Q: What does r²SCAN+rVV10 give for a surface Y atom (bonded to 5 O, and to O of the adsorbate; 1.5 Å below the adsorbate-free surface's top heavy atom; one of 2 alike) beside reacted hexafluoroacetylacetone (enol) (split into C5HF6O2 (on Y) and H (on O)) on hydroxylated bixbyite Y2O3(111), with 3.1 bridging OH per nm² (coverage 0.52 per nm²) (remark: other products may be lower)?
A: The shortest bond length Y-O is 2.24 Å, the longest bond length Y-O is 2.31 Å and the bond length Y-O (to the adsorbate) is 2.39 Å.